Formula	Space group	System	Theory	Remark	Result
monoclinic HfO2	-	Lu–F complex (Lu_{Hf}–F_{i})	HSE06	Lu_Hf–F_i can rearrange into a lower defect; F_i can rearrange into a lower defect	pair binding energy for Lu_{Hf}^- + F_{i}^- -> (Lu_{Hf}-F_{i})^2- (isolated defects minus complex) 0.12 eV
monoclinic ZrO2	P21/c	Mg–Y complex (Mg_{Zr}–Y_{Zr})	HSE06	the host may rearrange around Mg_Zr–Y_Zr(+2); the host may rearrange around Mg_Zr(+1); the host may rearrange around Y_Zr(+1)	pair binding energy for Mg_{Zr}^+ + Y_{Zr}^+ -> (Mg_{Zr}-Y_{Zr})^2+ (isolated defects minus complex) 0.80 eV